| formula | system | functional | remark | result |
|---|---|---|---|---|
| amorphous Al2O3 with 7.2 F per nm² | surface Al atom (bonded to 2 O and F, and to Cl of the adsorbate; 1.6 Å below the adsorbate-free surface's top heavy atom) beside reacted BCl3 (split into BCl2 (on O) and Cl (on Al)), coverage 0.90 per nm² | r2SCAN ΔSCF on r2SCAN+rVV10 geometries | its lab check passed, but had no case like this; one small patch, and a learned potential made the glass; the surface is metastable, as it has a lower form; other products may be lower | core-level Al 2p3/2 binding-energy shift (relative to the substrate's own line) 0.20 eV; initial-state part of the Al 2p3/2 shift (relative to the substrate's own line) 0.01 eV; final-state (screening) part of the Al 2p3/2 shift (relative to the substrate's own line) 0.19 eV |
| one Ir atom on a free-standing trigonal-prismatic (1H) MoS2 monolayer missing two adjacent S atoms from its upper face | - | HSE06+rVV10 on r2SCAN+rVV10 geometries | the same calculation in r2SCAN+rVV10 missed its lab check; the highest hop lies on one face, not in the crossing | energy relative to the free atom (at the transition state for passing through) -2.03 eV; energy relative to an adatom on the pristine sheet (at the transition state for passing through) 1.00 eV |
| reaction 3 Ir(EtCp)(cod)(g) + 5 SiH4(g) → Ir3Si5(s) + 3 cyclo[C(CHCH3)CHCHCHCH](g) + 6 C2H4(g) + 3 C2H2(g) + 5/2 H2(g) + 6 CH4(g) | cod: 1,5-cyclooctadiene | ωB97M-V with measured sublimation enthalpies and rev-vdW-DF2's formation energy of the solid | this method missed its lab check | reaction enthalpy at 298 K 1.19 eV |
| EtSH adsorbed on Ge(100)-(2×1), with one OH and one H on each dimer, and every OH on the same side of the row | coverage 0.78 per nm², intact | r2SCAN+rVV10 | not checked against measurements | adsorption energy (negative if bound) -0.61 eV |
| gaseous MgCl(NEt2) | name: chloro(diethylamido)magnesium | binary-encounter-Bethe (BEB) theory on Hartree-Fock orbitals with an ωB97M-V threshold | not checked against measurements | peak total electron-impact ionization cross section 18.7 Å²; electron energy at the peak of the ionization cross section 71 eV |
| (2×1)-reconstructed Si(100) surface with each dimer capped by one NH2 and one H and all NH2 on the same side of the row | band of the antisymmetric N-H stretch of weakly hydrogen-bonded NH2 bonded to Si (one mode per cell) at the reacting site after the step N-H* + SiMe3(NMe2) → N-SiMe3* + HNMe2, 1.2 nm² cell | r2SCAN+rVV10 | not checked against measurements; this method's intensities are noisy on Si and Ge, and weak ones by twofold or more; the product may have lower forms | infrared intensity (per cell, field normal to the surface) 6.3 km/mol |
| gold | substitutional hafnium | GGA-PBEsol | this method missed its lab check | relaxation volume 2.9 Å³; slope of the formation energy with tensile biaxial strain in the (111) plane -20 meV/%; slope of the formation energy with tensile strain under uniaxial stress along [100] -2 meV/% |
| short-circuited VN(111)/AlN(0001)/VN(111) capacitor with a wurtzite film and N-terminated electrodes | 8 cation planes thick, rock-salt VN strained to fit the film, abrupt single-domain model, at the interface that the polarization points away from | r2SCAN+rVV10 | not checked against measurements; the electrode is strained by up to 5.6%; an electrode reconstructed | distance from the film's outermost cations to the electrode's first plane 3.15 Å; buckling of the electrode's first plane 1.57 Å; Bader charge of the nearer half of the electrode 2.81 e/nm²; mean Bader charge of the film's outermost N -2.05 e; greatest height of the film's N beyond its outermost cations 0.64 Å |